Simulation summary

Formula	Space group	System	Method	Remark	Change in total cell magnetization due to one vacancy [μB]
ZrSiO4	I41/amd	neutral Si vacancy	r²SCAN	-	0.00
Sn2TiO6	No. 136	neutral O vacancy	HSE06	-	0.00
Mo3S3I	No. 148	neutral Mo vacancy	r2SCAN+rVV10	-	0.00
Ga3CuAs2Se2	No. 115	neutral Se vacancy	r2SCANh	-	0.00
Cd2HgS3	No. 9	neutral Hg vacancy	r²SCAN	-	0.00
InHgAsSe	No. 160	neutral Se vacancy	r²SCAN	-	0.00
GaBi3S6	No. 36	neutral Bi vacancy	r²SCAN	-	1
PdBi3	Im-3	neutral Pd vacancy	r²SCAN	-	0.00
Zr4GaSe8	No. 166	neutral Ga vacancy	r2SCAN+rVV10	-	0.00
Y4IrCu3	Im-3m	neutral Y vacancy	r²SCAN	-	0.00
GaPr2Se	No. 63	neutral Se vacancy	r²SCAN	4f moments left out	0.00
Sb8Se3S9	No. 2	neutral Sb vacancy	r2SCAN+rVV10	-	1
ZrTi2O	Cmmm	neutral O vacancy	r²SCAN	-	0.00
KBaAsO4	Pnma	neutral O vacancy	r²SCAN	-	0.00
RhLuO3 perovskite	-	neutral O vacancy	r²SCAN	-	0.00
TaTi3N2	No. 63	neutral N vacancy	r²SCAN	-	0.00
InPd2Gd2	No. 127	neutral In vacancy	r²SCAN	-	0.00
ilmenite-type CuVO3	R-3	neutral O vacancy	r²SCAN	-	2
AlV2C MAX phase	-	neutral Al vacancy	r²SCAN	-	0.00
PtZnGa	Pnma	neutral Ga vacancy	r²SCAN	-	0.00
Al17O21N3	P1	neutral O vacancy	r²SCAN	-	0.00
scheelite-type ReAgO4	-	neutral O vacancy	r²SCAN	-	0.00
Sr2Ca2In2N	I41/amd	neutral N vacancy	r²SCAN	-	0.00
Th4N3	No. 139	neutral N vacancy	r²SCAN	-	0.00
IrBiO4	No. 14	neutral O vacancy	r²SCAN	-	1.18
CrScMgS4	No. 74	neutral Cr vacancy	r²SCAN	-	5.75
Cs4MgBr6	R-3c	neutral Mg vacancy	r2SCAN+rVV10	-	2
cubic antiperovskite AuCa3N	-	neutral N vacancy	r²SCAN	-	0.00
ZrHfO4	No. 115	neutral O vacancy	r²SCAN	-	0.00
Al3Ca3N5	No. 2	neutral Al vacancy	r²SCAN	-	1
Ta2TiN	No. 129	neutral N vacancy	r²SCAN	-	0.00
FeSrTeO6	No. 5	neutral Te vacancy	r2SCAN+U	-	0.00